Calculated properties

* Heusler SnCo2Mn, titanium dopant on a cobalt site, 1 in 16: PBEsol density of states within about 0.4 eV of the Fermi energy 0.517 states/eV per atom, DOS spin polarization near EF 12.45 %, M_tot per cell 39.46 μ_B, maximum site-projected spin moment 3.228 μ_B
* BiSc2S (R-3m, No. 166), chlorine dopant on a sulfur site, 1 in 7: r²SCAN-L density of states within about 0.4 eV of the Fermi energy 0.504 states/eV per atom
* MnWVTi (F-43m, No. 216), lithium dopant on a manganese site, 1 in 8: HSE06 (remark: doubtful: it includes the strain energy of another functional's geometry) substitution energy E_sub 0.5 eV
* NiTiSc (P-62m, No. 189): PBEsol unit-cell parameter a 6.271 Å, cell length c 4.314 Å, volumetric mass density 5.138 g/cc, mean nearest-neighbour distance 2.461 Å, minimum interatomic distance 2.361 Å
* tetragonal copper cadmium germanium selenide, mercury dopant on a cadmium site, 1 in 5: r2SCAN substitution energy E_sub 1.0 eV
* Fe3Ti2As2 (R3m, No. 160), neutral vacancy on the titanium sublattice (11-fold site), 28-atom cell: TASK (remark: doubtful: the moment doesn't fit the electron count, so bands are partly filled on this k-mesh) M_tot per cell 19.52 μ_B, maximum site-projected spin moment 2.828 μ_B
* 1T-TiS2 (P-3m1), Sb substituting for Ti, 1 in 9: r²SCAN+rVV10 unit-cell parameter a 3.454 Å, cell length c 5.762 Å, avg. dopant–NN distance (6 neighbors) 2.523 Å, lattice volume change on a per-atom basis 2.954 %
* Al4AgPd3Y2 (C222, No. 21), platinum dopant on a palladium site (4-fold site), 1 in 9: HSE06 (remark: doubtful: it includes the strain energy of another functional's geometry) substitution energy E_sub -0.5 eV
* SnZrSSe3 (Pm, No. 6): r²SCAN+D3(BJ) heat of formation -1.0 eV per atom
* CuNiLaSi2 (P4/nmm, No. 129), (1 0 0)-oriented surface, 6.1 Å film: LDA density of states within about 0.2 eV of the Fermi energy 0.687 states/eV per atom
* HfTiPd4Al2 (P-6m2), (11-20) surface, 8.4 Å film: r2SCAN mean nearest-neighbour distance 2.555 Å, film thickness (nucleus to nucleus) 6.366 Å, minimum interatomic distance 2.474 Å
* Bi2CuK3Cs2 (R3m, No. 160): BEEF-vdW heat of formation -0.3 eV per atom
* ZnTi6As2 (P-62m, No. 189), (10-10)-oriented surface, 17.8 Å film: MACE-MPA-0 (machine-learned potential) specific surface energy 1.5 J/m2
* ordered HfS1.5Se0.5 (P3m1, No. 156), chlorine dopant on a sulfur site (site 1 of 3), 1 in 12: rev-vdW-DF2 substitution energy E_sub 0.0 eV
* NiCu2Al3 (P4/mmm), (110) surface, 10.4 Å film: PBEsol specific surface energy 1.3 J/m2
* Co3Fe2Mn3 (Pmm2, No. 25): PBEsol+SOC (remark: doubtful) calculated bandgap 0.0 eV